First-principles data

With r2SCAN shifted to the HSE06 gap + SOC, we obtain for Sc$_2$Te$_3$ in R-3m a refractive index at 589 nm (E ⊥ c) of 4.28 and a c-axis refractive index at 589 nm of 3.91.
With DFT-r2SCAN, we obtain for Zr3Mn2Cu in P4/mmm a Drude plasma energy ħΩ_p of 4.46 eV, a root-mean-square Fermi velocity of 4.29 ×10⁵ m/s, a ρ$_{0λ}$ product of 11.2 ×10⁻¹⁶ Ω m², a lowest plasma frequency ω$_p$ of 3.32 eV, a max. plasma freq. of 4.94 eV and a ρ × λ (best axis) of 9.04 ×10⁻¹⁶ Ω m².
With r2SCAN+U, we obtain for Ba2La2NiW2O12 in R-3m an E_above_hull of 20 meV atom⁻¹ and a crystallographic density D$_x$ of 7.69 g/cc.
Calculations on La3MnAl3Si2 in P-62m with DFT-r2SCAN yield a Mn quadrupolar coupling constant C$_Q$ (absolute value) of 29.6 MHz, a highest-frequency Mn NQR line of 8.88 MHz, an aluminum electric field gradient (V$_{zz}$) of -1.76 ×10²¹ V/m², a η$_Q$(Al) of 0.03, an Al quadrupolar coupling constant C$_Q$ (absolute value) of 6.23 MHz and a highest-frequency Al NQR line of 1.87 MHz.
With r2SCAN+U, we obtain for Na2MnNpCl8 in P2/m a nearest-neighbour bond length d(Mn–Cl) of 2.39 Å, a nearest-neighbour bond length d(Np–Cl) of 2.60 Å and a nearest-neighbour bond length d(Na–Cl) of 2.70 Å.
With r2SCAN shifted to the HSE06 gap, we obtain for SnAl$_5$Ac$_3$O$_{14}$ in P321 a refractive index at 589 nm (E ⊥ c) of 1.82 and a c-axis refractive index at 589 nm of 1.81.
With DFT-r2SCAN, we obtain for Al$_2$Pt$_4$Pd$_3$ in C2/m a width of the photon-energy range with hyperbolic dispersion of 0.00 eV and a mean ε2 over 800–2500 nm (interband only, no Drude term) of 49.
With DFT-r2SCAN, we obtain for AuPd$_6$Ta in P4/mmm a volume of 15.4 Å^3/atom.
Calculations on Ga$_2$ZnLa$_8$ in C2/m with DFT-r2SCAN yield a K$_0$ of 34 GPa.
With DFT-HSE06, we obtain for BiZnAu in Cmcm a calculated band gap with SOC of 0.00 eV.
Calculations on Ce3PN5 in I4/mcm with DFT-r2SCAN yield an occupation n_2p per N atom of 4.0 and a centroid of the occupied N 2p PDOS (E$_{VBM}$ = 0) of -3.68 eV.
With DFT-r2SCAN, we obtain for Pd$_6$ScSb in P4/mmm a K$_0$ of 162 GPa.
Calculations on U$_2$O$_2$Cl$_4$F in Cmmm with r2SCAN+U yield an occupation n_3p per Cl atom of 5.3, a centroid of the occupied Cl 3p PDOS (E$_{VBM}$ = 0) of -2.98 eV, an occupation n_2p per F atom of 5.4 and a centroid of the occupied F 2p PDOS (E$_{VBM}$ = 0) of -5.49 eV.
Calculations on ScGaGe in Cmcm with DFT-r2SCAN yield an average atomic basin volume of scandium from Bader analysis of 11.4 Å^3, an average atomic basin volume of gallium from Bader analysis of 20.0 Å^3 and an average atomic basin volume of germanium from Bader analysis of 23.2 Å^3.
Calculations on ScCuFrF$_6$ in Imma with DFT-HSE06 yield a calculated electronic band gap of 4.57 eV.
With DFT-r2SCAN, we obtain for AgYGe$_2$ in P2$_1$/m a volume of 20.4 Å^3/atom.